Relaxed structures from a DFT study of the ligand transfer F* + B(CH3)3 → CH3* + BF(CH3)2, which hands CH3 to a top Al atom (originally bonded to 4 F and 2 O) on amorphous AlOF

They can include metastable forms and reference structures, such as a clean host or a free molecule. Learned potentials proposed many of the starting structures, and made any amorphous part.

A slab (Al36BC3F36H9O36), relaxed in r2SCAN+rVV10 with the first 50 atoms held:
121
Lattice="11.8 0 0 0 11.8 0 0 0 25" pbc="T T F"
F 10.697 7.894 6
F 9.956 0.698 6.312
F 0.081 10.541 6.388
F 7.578 2.884 6.626
F 10.168 3.12 6.922
Al 11.182 9.065 7.038
F 0.736 4.896 7.112
F 4.406 11.67 7.09
F 0.494 1.266 7.216
F 5.581 4.692 7.21
Al 8.903 1.732 7.39
Al 10.992 11.716 7.613
F 3.149 5.864 7.743
O 7.801 0.434 7.751
O 10.007 10.14 7.834
Al 11.315 3.894 7.93
F 7.989 8.231 7.868
F 2.638 10.022 7.952
Al 6.657 3.512 8.078
O 0.449 8.503 8.326
O 5.63 2.116 8.474
Al 1.987 4.706 8.517
Al 3.735 11.307 8.586
O 10.121 1.186 8.706
Al 4.669 5.369 8.722
Al 6.506 0.613 8.793
F 8.25 3.054 8.789
O 0.904 3.211 8.783
F 10.396 4.955 8.819
Al 1.187 1.349 8.881
O 0.516 11.398 8.9
O 2.969 1.115 9.017
O 3.532 3.892 8.958
O 5.281 7.063 9.12
Al 8.951 9.459 9.069
Al 6.886 7.761 9.151
Al 1.305 9.852 9.228
F 1.041 6.029 9.378
O 5.343 11.234 9.398
Al 4.187 2.355 9.492
O 6.14 4.533 9.494
Al 11.675 7.544 9.806
O 9.956 8.141 9.762
O 7.263 9.385 9.835
O 7.86 6.577 10.014
F 2.766 10.49 10.148
Al 9.255 0.782 10.188
F 3.42 5.972 10.242
F 9.342 10.8 10.253
O 7.462 0.971 10.381
F 0.795 1.445 10.61
O 0.752 8.884 10.707
Al 5.929 10.291 10.817
Al 6.999 5.258 10.901
Al 4.44 7.227 10.893
O 4.891 8.91 11.007
O 4.968 2.034 11.073
Al 9.28 7.047 11.059
O 11.005 6.379 11.156
Al 6.717 2.13 11.529
F 2.426 3.438 11.52
O 10.042 1.218 11.622
O 7.486 3.699 11.728
O 5.582 6.071 11.687
F 11.798 3.495 11.754
O 4.723 11.153 12.004
F 2.668 1.091 12.14
Al 1.15 2.146 12.16
O 3.222 7.786 12.228
Al 11.644 5.179 12.251
O 8.256 5.949 12.298
Al 3.754 9.603 12.291
O 9.2 8.203 12.433
Al 0.652 9.354 12.388
F 6.959 9.908 12.394
Al 4.529 1.049 12.606
O 2.115 10.246 12.843
Al 10.598 0.242 12.891
O 1.438 5.414 12.941
O 10.984 10.238 12.878
O 6.376 1.272 13.066
Al 2.848 4.146 13.124
O 0.457 0.833 13.204
F 10.285 4.719 13.226
F 4.108 2.883 13.329
Al 8.336 4.42 13.28
F 0.705 7.867 13.256
Al 9.295 9.734 13.338
Al 5.453 6 13.433
Al 2.392 6.855 13.485
O 8.992 11.513 13.635
F 1.651 2.978 13.743
O 3.788 5.533 13.682
Al 8.192 7.261 13.661
F 6.55 4.738 13.94
O 6.373 7.441 13.877
F 4.695 9.36 13.869
Al 1.9 11.702 13.863
F 8.598 2.921 14.015
Al 6.463 9.254 14.038
F 3.587 0.451 14.145
Al 7.506 0.564 14.24
O 8.201 8.934 14.498
F 8.656 5.921 14.681
F 6.507 10.907 14.692
F 2.509 7.471 15.021
F 1.373 11.253 15.358
H 5.441 3.009 15.454
F 7.69 1.155 15.767
H 4.509 1.802 16.376
C 5.141 2.69 16.455
H 7.382 4.428 16.64
H 4.511 3.502 16.846
B 6.384 2.55 17.413
H 8.473 3.268 17.42
C 7.465 3.69 17.442
H 6.06 0.453 18.102
H 7.394 4.23 18.395
C 6.424 1.408 18.487
H 7.401 1.255 18.948
H 5.731 1.686 19.293

A slab (Al36BC3F36H9O36), relaxed in r2SCAN+rVV10 with the first 50 atoms held:
121
Lattice="11.8 0 0 0 11.8 0 0 0 25" pbc="T T F"
F 10.697 7.894 6
F 9.956 0.698 6.312
F 0.081 10.541 6.388
F 7.578 2.884 6.626
F 10.168 3.12 6.922
Al 11.182 9.065 7.038
F 0.736 4.896 7.112
F 4.406 11.67 7.09
F 0.494 1.266 7.216
F 5.581 4.692 7.21
Al 8.903 1.732 7.39
Al 10.992 11.716 7.613
F 3.149 5.864 7.743
O 7.801 0.434 7.751
O 10.007 10.14 7.834
Al 11.315 3.894 7.93
F 7.989 8.231 7.868
F 2.638 10.022 7.952
Al 6.657 3.512 8.078
O 0.449 8.503 8.326
O 5.63 2.116 8.474
Al 1.987 4.706 8.517
Al 3.735 11.307 8.586
O 10.121 1.186 8.706
Al 4.669 5.369 8.722
Al 6.506 0.613 8.793
F 8.25 3.054 8.789
O 0.904 3.211 8.783
F 10.396 4.955 8.819
Al 1.187 1.349 8.881
O 0.516 11.398 8.9
O 2.969 1.115 9.017
O 3.532 3.892 8.958
O 5.281 7.063 9.12
Al 8.951 9.459 9.069
Al 6.886 7.761 9.151
Al 1.305 9.852 9.228
F 1.041 6.029 9.378
O 5.343 11.234 9.398
Al 4.187 2.355 9.492
O 6.14 4.533 9.494
Al 11.675 7.544 9.806
O 9.956 8.141 9.762
O 7.263 9.385 9.835
O 7.86 6.577 10.014
F 2.766 10.49 10.148
Al 9.255 0.782 10.188
F 3.42 5.972 10.242
F 9.342 10.8 10.253
O 7.462 0.971 10.381
F 0.797 1.445 10.611
O 0.752 8.884 10.708
Al 5.93 10.29 10.817
Al 6.999 5.258 10.901
Al 4.44 7.226 10.894
O 4.89 8.91 11.007
O 4.967 2.036 11.074
Al 9.28 7.046 11.059
O 11.005 6.379 11.155
Al 6.717 2.131 11.528
F 2.428 3.435 11.521
O 10.044 1.217 11.622
O 7.488 3.698 11.724
O 5.582 6.07 11.688
F 11.798 3.494 11.754
O 4.724 11.152 12.004
F 2.668 1.09 12.145
Al 1.149 2.146 12.161
O 3.221 7.786 12.226
Al 11.643 5.179 12.251
O 8.257 5.948 12.298
Al 3.755 9.602 12.293
O 9.202 8.201 12.434
Al 0.653 9.354 12.389
F 6.958 9.901 12.392
Al 4.531 1.047 12.606
O 2.117 10.246 12.845
Al 10.599 0.24 12.89
O 1.438 5.414 12.939
O 10.985 10.236 12.878
O 6.377 1.273 13.065
Al 2.847 4.148 13.122
O 0.458 0.831 13.205
F 10.286 4.719 13.227
F 4.109 2.885 13.339
Al 8.334 4.417 13.277
F 0.704 7.865 13.255
Al 9.296 9.732 13.339
Al 5.454 5.996 13.436
Al 2.392 6.855 13.484
O 8.993 11.512 13.635
F 1.651 2.979 13.743
O 3.787 5.534 13.681
Al 8.192 7.258 13.662
F 6.551 4.732 13.934
O 6.374 7.437 13.879
F 4.696 9.358 13.869
Al 1.904 11.705 13.862
F 8.601 2.918 14.012
Al 6.463 9.251 14.038
F 3.593 0.457 14.146
Al 7.508 0.563 14.237
O 8.202 8.931 14.499
F 8.652 5.917 14.683
F 6.512 10.906 14.681
F 2.507 7.474 15.019
F 1.383 11.264 15.361
H 5.112 2.724 15.661
F 7.69 1.158 15.765
H 4.691 0.233 16.54
H 6.224 3.813 16.522
C 5.502 3.004 16.644
H 4.65 3.419 17.201
C 5.296 0.405 17.432
B 6.053 1.783 17.476
H 5.963 11.353 17.586
H 7.946 2.707 18.208
H 4.601 0.39 18.283
C 7.162 2.032 18.558
H 7.627 1.122 18.942
H 6.694 2.534 19.415

A slab (Al36BC3F36H9O36), relaxed in r2SCAN+rVV10 with the first 50 atoms held:
121
Lattice="11.8 0 0 0 11.8 0 0 0 25" pbc="T T F"
F 10.697 7.894 6
F 9.956 0.698 6.312
F 0.081 10.541 6.388
F 7.578 2.884 6.626
F 10.168 3.12 6.922
Al 11.182 9.065 7.038
F 0.736 4.896 7.112
F 4.406 11.67 7.09
F 0.494 1.266 7.216
F 5.581 4.692 7.21
Al 8.903 1.732 7.39
Al 10.992 11.716 7.613
F 3.149 5.864 7.743
O 7.801 0.434 7.751
O 10.007 10.14 7.834
Al 11.315 3.894 7.93
F 7.989 8.231 7.868
F 2.638 10.022 7.952
Al 6.657 3.512 8.078
O 0.449 8.503 8.326
O 5.63 2.116 8.474
Al 1.987 4.706 8.517
Al 3.735 11.307 8.586
O 10.121 1.186 8.706
Al 4.669 5.369 8.722
Al 6.506 0.613 8.793
F 8.25 3.054 8.789
O 0.904 3.211 8.783
F 10.396 4.955 8.819
Al 1.187 1.349 8.881
O 0.516 11.398 8.9
O 2.969 1.115 9.017
O 3.532 3.892 8.958
O 5.281 7.063 9.12
Al 8.951 9.459 9.069
Al 6.886 7.761 9.151
Al 1.305 9.852 9.228
F 1.041 6.029 9.378
O 5.343 11.234 9.398
Al 4.187 2.355 9.492
O 6.14 4.533 9.494
Al 11.675 7.544 9.806
O 9.956 8.141 9.762
O 7.263 9.385 9.835
O 7.86 6.577 10.014
F 2.766 10.49 10.148
Al 9.255 0.782 10.188
F 3.42 5.972 10.242
F 9.342 10.8 10.253
O 7.462 0.971 10.381
F 0.777 1.452 10.592
O 0.732 8.897 10.713
Al 5.922 10.286 10.812
Al 6.993 5.26 10.898
Al 4.435 7.226 10.888
O 4.876 8.91 10.989
O 4.974 2.048 11.065
Al 9.279 7.046 11.054
O 10.999 6.374 11.152
Al 6.718 2.132 11.526
F 2.423 3.457 11.508
O 10.029 1.197 11.653
O 7.482 3.704 11.729
O 5.576 6.071 11.684
F 11.796 3.484 11.757
O 4.716 11.146 11.998
F 2.705 1.115 12.069
Al 1.168 2.135 12.136
Al 11.632 5.168 12.245
O 3.214 7.78 12.217
O 8.242 5.958 12.298
Al 3.74 9.597 12.274
O 9.195 8.201 12.425
Al 0.619 9.375 12.395
F 6.923 9.875 12.392
Al 4.515 1.051 12.575
O 2.11 10.232 12.84
O 1.421 5.416 12.941
O 10.969 10.257 12.945
Al 10.576 0.292 13
O 0.512 0.799 13.144
O 6.344 1.272 13.056
Al 2.835 4.154 13.114
F 10.27 4.712 13.22
F 0.694 7.874 13.246
F 4.102 2.904 13.338
Al 8.312 4.44 13.278
Al 9.268 9.735 13.312
Al 5.434 5.997 13.427
Al 2.371 6.863 13.476
O 8.889 11.477 13.562
F 1.648 2.973 13.73
O 3.769 5.541 13.682
Al 8.181 7.264 13.658
F 6.525 4.738 13.944
O 6.358 7.427 13.883
F 4.67 9.34 13.857
Al 1.902 11.682 13.855
Al 6.436 9.232 14.033
F 3.572 0.474 14.116
F 8.548 2.966 14.05
Al 7.441 0.505 14.205
O 8.181 8.93 14.489
H 10.168 1.777 14.695
F 8.642 5.922 14.68
F 6.445 10.88 14.704
F 2.484 7.468 15.019
H 10.798 0.126 15.27
F 1.427 11.248 15.375
C 10.618 1.183 15.506
F 7.663 1.136 15.72
H 11.603 1.623 15.683
H 9.526 3.582 16.566
B 9.716 1.35 16.811
H 9.244 10.991 17.142
C 9.43 2.802 17.324
C 9.466 0.096 17.714
H 8.442 2.88 17.783
H 10.15 3.029 18.121
H 10.398 11.684 18.256
H 8.686 0.238 18.464

A slab (Al36CF35H3O36), relaxed in r2SCAN+rVV10 with the first 50 atoms held:
111
Lattice="11.8 0 0 0 11.8 0 0 0 25" pbc="T T F"
F 10.697 7.894 6
F 9.956 0.698 6.312
F 0.081 10.541 6.388
F 7.578 2.884 6.626
F 10.168 3.12 6.922
Al 11.182 9.065 7.038
F 0.736 4.896 7.112
F 4.406 11.67 7.09
F 0.494 1.266 7.216
F 5.581 4.692 7.21
Al 8.903 1.732 7.39
Al 10.992 11.716 7.613
F 3.149 5.864 7.743
O 7.801 0.434 7.751
O 10.007 10.14 7.834
Al 11.315 3.894 7.93
F 7.989 8.231 7.868
F 2.638 10.022 7.952
Al 6.657 3.512 8.078
O 0.449 8.503 8.326
O 5.63 2.116 8.474
Al 1.987 4.706 8.517
Al 3.735 11.307 8.586
O 10.121 1.186 8.706
Al 4.669 5.369 8.722
Al 6.506 0.613 8.793
F 8.25 3.054 8.789
O 0.904 3.211 8.783
F 10.396 4.955 8.819
Al 1.187 1.349 8.881
O 0.516 11.398 8.9
O 2.969 1.115 9.017
O 3.532 3.892 8.958
O 5.281 7.063 9.12
Al 8.951 9.459 9.069
Al 6.886 7.761 9.151
Al 1.305 9.852 9.228
F 1.041 6.029 9.378
O 5.343 11.234 9.398
Al 4.187 2.355 9.492
O 6.14 4.533 9.494
Al 11.675 7.544 9.806
O 9.956 8.141 9.762
O 7.263 9.385 9.835
O 7.86 6.577 10.014
F 2.766 10.49 10.148
Al 9.255 0.782 10.188
F 3.42 5.972 10.242
F 9.342 10.8 10.253
O 7.462 0.971 10.381
F 0.765 1.52 10.627
O 0.759 8.886 10.708
Al 5.931 10.287 10.81
Al 7.002 5.244 10.902
Al 4.449 7.225 10.887
Al 9.303 7.02 11.045
O 4.894 8.91 10.989
O 4.939 2.007 11.075
O 11.026 6.388 11.113
Al 6.681 2.097 11.524
F 2.361 3.402 11.523
O 10.041 1.188 11.627
O 5.589 6.06 11.687
O 7.381 3.676 11.779
F 11.669 3.606 12.001
O 4.72 11.146 11.999
F 2.615 1.079 12.218
Al 1.056 2.214 12.204
O 3.265 7.786 12.237
O 8.312 5.876 12.311
Al 3.764 9.598 12.288
Al 11.72 5.371 12.355
O 9.188 8.174 12.412
Al 0.673 9.348 12.391
F 6.951 9.905 12.403
Al 4.509 1.032 12.612
O 1.587 5.458 12.836
O 2.128 10.253 12.833
Al 10.59 0.214 12.902
O 10.995 10.215 12.886
O 6.376 1.226 13.059
Al 2.871 4.159 13.102
O 0.421 0.856 13.222
F 4.119 2.884 13.317
F 0.754 7.858 13.251
Al 9.312 9.686 13.328
Al 8.165 4.409 13.359
Al 5.445 6.002 13.431
Al 2.458 6.867 13.508
H 9.255 2.159 13.604
O 8.969 11.451 13.622
O 3.817 5.522 13.742
F 10.744 5.602 13.677
Al 8.237 7.22 13.667
F 1.665 3.021 13.774
O 6.399 7.41 13.847
Al 1.922 11.748 13.81
F 4.711 9.33 13.854
F 6.447 4.678 13.985
Al 6.476 9.192 14.025
F 3.639 0.446 14.156
Al 7.445 0.419 14.221
C 9.264 3.07 14.208
H 10.298 3.405 14.278
O 8.221 8.896 14.495
F 6.481 10.817 14.743
F 8.475 5.9 14.755
F 2.569 7.513 15.031
H 8.923 2.845 15.217
F 1.416 11.309 15.32
F 7.585 1.181 15.67
